Computed values

Tl₆Sb₅Bi in P4̄m2; PBE+D3(BJ) (remark: doubtful); density of states within about 0.4 eV of the Fermi level 0.224 states/eV per atom
NbRuCo₂ in Pmm2, [100] axis strained uniaxially by +1%; PBE; density of states within about 0.4 eV of the Fermi level 1.056 states/eV per atom; energy relative to the unstrained cell 0.684 meV/atom; uniaxial stress, positive in tension 1.838 GPa
Ga₅AlN₅P in P3m1, +4.5% (0001) biaxial strain; PBE+D3; density of states within about 0.4 eV of the Fermi level 0.040 states/eV per atom; energy relative to the unstrained cell 47.61 meV/atom; mean in-plane stress, positive in tension 12.23 GPa
LuFe6Ge3Si3 in P-6m2, +0.8% uniaxial strain along [0001]; PBE; density of states within about 0.4 eV of the Fermi level 0.800 states/eV per atom; spin polarisation near the Fermi level -43.77 %; largest spin moment on one atom 1.282 μB